Simulation summary

| Formula | Symmetry | Case | Theory | Result |
|---|---|---|---|---|
| TlBiTe2 | - | (11-20) film, about 11 Å thick, with lutetium in place of the outermost bismuth | PBEsol | mean nearest-neighbour distance 3.045 Å; z_max − z_min of the atomic positions 9.211 Å; distance from a substituted site to the nearest host atom in the film 2.865 Å |
| B2 CoFe | Pm-3m | (110) slab, film 8.0 angstroms in thickness | PBE | mean nearest-neighbour distance 2.419 Å; film thickness measured between the outermost atomic centers 6.069 Å; smallest interatomic separation 2.372 Å |
| SrLaGaO4 | I4mm | (100) surface, 3.8 Å film | PBEsol | mean nearest-neighbour distance 2.103 Å; film thickness measured between the outermost atomic centers 2.669 Å; smallest interatomic separation 1.936 Å |
| WMo | Cmmm | (010) slab, film 6.8 angstroms in thickness | PBE | mean nearest-neighbour distance 2.688 Å; film thickness measured between the outermost atomic centers 4.343 Å; smallest interatomic separation 2.688 Å |
| Ir2ZnB2 | I4/mmm | (101) slab, film 11.6 angstroms in thickness | PBE | mean nearest-neighbour distance 2.209 Å; film thickness measured between the outermost atomic centers 10.85 Å; smallest interatomic separation 2.054 Å |
| InAlPSb | R3m | (11-20) slab, film 6.3 angstroms in thickness | PBEsol | mean nearest-neighbour distance 2.499 Å; film thickness measured between the outermost atomic centers 5.175 Å; smallest interatomic separation 2.359 Å |
| Li2Ga | - | (010) film, about 9 Å thick, with Cd for the outermost Li | PBEsol | mean nearest-neighbour distance 2.681 Å; z_max − z_min of the atomic positions 8.410 Å; distance from a substituted site to the nearest host atom in the film 2.807 Å |
| La2GaAl2As | Imm2 | (010) surface, 6.5 Å film | PBEsol | mean nearest-neighbour distance 2.701 Å; film thickness measured between the outermost atomic centers 4.700 Å; smallest interatomic separation 2.400 Å |
| AgCuAl3 | P3m1 | (11-20) surface, 6.3 Å film | r²SCAN | mean nearest-neighbour distance 2.533 Å; film thickness measured between the outermost atomic centers 4.634 Å; smallest interatomic separation 2.455 Å |
| Bi2InSbTe6 | Cm | sheet, 2-layer stack | PBE+D3(BJ) | mean nearest-neighbour distance 3.009 Å; z_max − z_min of the atomic positions 17.52 Å; average interlayer spacing 10.05 Å |
| BiSbTe2Se | - | sheet | PBE | mean nearest-neighbour distance 2.980 Å; z_max − z_min of the atomic positions 7.398 Å; a 4.287 Å; b 7.444 Å; mean bond length at the Bi site for 6-fold coordination 3.122 Å; mean bond length at the Sb site for 6-fold coordination 3.064 Å |
| Zr2TaC2N | I4/mmm | (001) surface, 20.5 Å film | r²SCAN | mean nearest-neighbour distance 2.206 Å; film thickness measured between the outermost atomic centers 18.11 Å; smallest interatomic separation 2.132 Å |
| GeSiO4 | Pmn2_1 | (010) slab, film 8.7 angstroms in thickness | PBEsol | mean nearest-neighbour distance 1.790 Å; film thickness measured between the outermost atomic centers 8.374 Å; smallest interatomic separation 1.770 Å |
| 1T-PtSSe | - | sheet, 2-layer stack | PBE+D3(BJ) | mean nearest-neighbour distance 2.445 Å; z_max − z_min of the atomic positions 7.415 Å; average interlayer spacing 4.868 Å |
| cubic BN | - | (110) slab, film 7.6 angstroms in thickness | r²SCAN | mean nearest-neighbour distance 1.510 Å; film thickness measured between the outermost atomic centers 6.375 Å; smallest interatomic separation 1.453 Å |
| MgZnO2 | Pmmn | (010) slab, film 8.5 angstroms in thickness | PBEsol | mean nearest-neighbour distance 2.102 Å; film thickness measured between the outermost atomic centers 6.449 Å; smallest interatomic separation 2.074 Å |